{"formula": "Ti(NMe2)4 adsorbed on fluorinated rutile SnO2(110), with 4.7 terminal F and 4.7 bridging F per nm²", "case": "adsorbed as the whole molecule, 0.78 per square nanometre", "xc": "r2SCAN+rVV10", "remark": "the gap nearly closes, so it's sensitive to the cell and method; at best metastable, as a reacted form is lower in r2SCAN+rVV10", "shortest bond from adsorbate Ti to surface F [angstrom]": 2.10, "largest Δd(Ti-N) on adsorption [angstrom]": 0.122, "largest Δd(C-N) on adsorption [angstrom]": -0.010}